r2SCAN meta-GGA run on AgNiAsCl in #160 finished: computed energy band gap = 0.00 eV